Within r²SCAN, O2Si [P41212] (α-cristobalite structure, in shear on (010) along [100], other stresses relaxed) (remark: past the first instability in r2SCAN) is found to have a Si-O bond length (most elongated bond of this type) under a shear strain of 56% of 1.655 angstrom.

Within r²SCAN, N2OSi2 [Cmc21] (sinoite structure, axes c < b < a, in tension along [100], other stresses relaxed) is found to have a length of the most stretched Si–O bond at 12.5% tensile strain of 1.707 angstrom, a length of the most stretched Si–O bond at 15% tensile strain of 1.729 angstrom, a length of the most stretched Si–O bond at 17.5% tensile strain of 1.753 angstrom, a length of the most stretched Si–O bond at 20% tensile strain of 1.776 angstrom, a length of the most stretched Si–O bond at 22.5% tensile strain of 1.802 angstrom and a length of the most stretched Si–O bond at 25% tensile strain of 1.826 angstrom.